Task: estimate the DFT-PBEsol result for CaCu₂O₃ (space group #59).
Answer: density of states within about 0.4 eV of the Fermi level 0.281 states/eV per atom

Q: What does SCAN give for Zn₂VSe₂S₂ (space group #5) (1 + 1 superlattice)?
A: The density of states within about 0.4 eV of the Fermi level is 0.254 states/eV per atom, the spin polarisation near the Fermi level is 99.47 % and the largest spin moment on one atom is 1.163 μB.